When Cs2NaVI6 in P-3m1 (+3% shear strain between [1-100] and [0001]) is calculated with MS0, the spin polarization around the Fermi energy is 99.97 % and the largest local magnetic moment (spin contribution) is 2.016 μB. We ran GGA-PBEsol on LiGaSnSe4 in Aem2 and found that its atomic volume is 25.6 Å^3/atom. We ran GGA-PBEsol on V2WGe2 in P4/mbm and found that its c33 is 252.0 GPa, its c44 is 121.3 GPa, its isotropic Poisson ratio (VRH) is 0.315, its vL (polycrystal) is 5.602 km/s, its speed of sound (shear waves, polycrystal) is 2.909 km/s and its elastic Debye temperature θD is 401.5 K. When VSnO4 in I41md (spins up-up-down-down) is calculated with LDA, the magnetic moment per atom is 0.00 μB/atom. We ran SevenNet-l3i5 (machine-learned potential) on rhombohedral ZnSc2O in R-3m (at the lattice parameters of MgSc2O) and found that its c44 is 43.26 GPa, its isotropic Poisson ratio (VRH) is 0.313, its vL (polycrystal) is 6.748 km/s, its speed of sound (shear waves, polycrystal) is 3.523 km/s and its elastic Debye temperature θD is 453.9 K. We ran BEEF-vdW on tetragonal TiGeO4 in I-4 (under biaxial strain of -0.75% in the (001) plane) and found that its electron effective mass m* is 2.32 m₀. We ran GGA-PBEsol on tetragonal Rh3Ni3Ru2Al8 in P4/mmm and found that its density of states N(E) averaged over approximately EF ± 0.4 eV is 0.348 states/eV per atom. We ran LDA on CdSnBi2 in Fm-3m and found that its atomic volume is 26.9 Å^3/atom. We ran PBEsol+DMFT on orthorhombic ZnFe2O4 in Imma and found that its max. long-lived d moment (PM state) is 4.720 μB and its largest instantaneous d-electron local moment is 4.746 μB. When trigonal Hg2MgTe3 in P-3m1 is calculated with BEEF-vdW, the formation energy is -0.17 eV per atom. We ran r²SCAN on hexagonal Ta2Nb2VN5 in P-6m2 (under biaxial strain of +3% in the (0001) plane) and found that its a is 3.003 Å, its unit-cell edge length c is 14.04 Å, its ρ is 10.13 g/cm3, its average nearest-neighbor distance is 2.223 Å, its shortest V nearest-neighbour distance is 2.177 Å and its longest V–X distance (X = first-shell neighbor) is 2.177 Å. When MgTaCo4Ga2 in P4/mmm (+0.75% uniaxial strain along [110]) is calculated with GGA-PBEsol, the calculated VBM–CBM gap is 0.00 eV. When tetragonal CoNi5 in P4/mmm (under biaxial strain of +1% in the (001) plane) is calculated with HSE, the magnetic moment per atom is 1.00 μB/atom. We ran GGA-PBEsol on orthorhombic ordered Rb0.8K0.2I in Immm and found that its calculated VBM–CBM gap is 3.79 eV. When orthorhombic MnSn6 in Cmcm (at 1 gigapascals) is calculated with GGA-PBEsol, the density of states N(E) averaged over approximately EF ± 0.4 eV is 0.618 states/eV per atom, the spin polarization around the Fermi energy is -14.89 % and the largest local magnetic moment (spin contribution) is 3.151 μB. We ran r²SCAN on hexagonal Na2TaVS4 in P-6 and found that its onset of the high-absorption region (α ≥ 10/μm) is 1.392 eV, its reflectivity at 589 nm is 39.81 %, its optical constant n at 589 nm is 2.779, its optical constant n at 193 nm is 2.155 and its extinction coefficient k at 193 nm is 1.606. When monoclinic ZnHg2S2Se in C2 is calculated with GGA-PBEsol, the a is 6.572 Å, the b-axis length is 4.338 Å, the unit-cell edge length c is 9.387 Å, the ρ is 7.586 g/cm3, the average nearest-neighbor distance is 2.395 Å and the conventional-cell β is 94.17 degrees. We ran HLE17 on monoclinic C5FeO5 in C2/c (at 3 gigapascals) (remark: doubtful) and found that its directionally averaged hole effective mass (harmonic mean) is 7.420 m₀. We ran r²SCAN on Rh6NiPt in Cmmm and found that its atomic volume is 13.6 Å^3/atom. When tetragonal In2B2PSb3 in P-4m2 is calculated with GGA-PBEsol, the atomic volume is 23.4 Å^3/atom. We ran GGA-PBEsol on monoclinic GaAl6NAs6 in Cm (-1.2% [100] uniaxial strain) and found that its calculated min. direct gap is 0.352 eV. We ran HSE12s on trigonal Ba3MnSb2O6 in P-3m1 and found that its largest local magnetic moment (spin contribution) is 4.568 μB. When C6Br6 in P21/c is calculated with optB88-vdW, the directionally averaged hole effective mass (harmonic mean) is 2.291 m₀. We ran GGA-PBEsol on Sn2Si5C in I-4 (remark: doubtful: the gap is so narrow that the bands may be inverted) and found that its electron effective mass m* is 0.24 m₀. We ran SOGGA on rhombohedral CdInAsS in R3m and found that its c44 is 18.66 GPa, its isotropic Poisson ratio (VRH) is 0.335, its vL (polycrystal) is 4.093 km/s, its speed of sound (shear waves, polycrystal) is 2.040 km/s and its elastic Debye temperature θD is 229.1 K. When tetragonal PuFe2Si2 in I4/mmm is calculated with r²SCAN (remark: not the ground state; doubtful: it relaxed to a cell whose proportions differ from the given one's by over 8%), the formation energy is -0.45 eV per atom. When cubic Pt7Ge in Fm-3m (+2% [110] uniaxial strain) is calculated with LAK, the density of states N(E) averaged over approximately EF ± 0.2 eV is 1.028 states/eV per atom. When Zn2SiO4-II (-3% [001] uniaxial strain) is calculated with PET-MAD-S 1.6 (machine-learned potential), the strain energy per atom is 2.687 meV/atom and the uniaxial stress (tension positive) is -2.490 GPa. We ran HSE on KBaHgSb in P42/mmc (remark: doubtful) and found that its extinction coefficient k at 589 nm is 2.410. When MgNiPt3S5O3 in Cm is calculated with HSE, the calculated VBM–CBM gap is 0.00 eV. When Ag5Pd3 in P2/m is calculated with HSE03, the atomic volume is 16.6 Å^3/atom. When cubic Re3Si in Pm-3n is calculated with OFR2, the atomic volume is 14.1 Å^3/atom.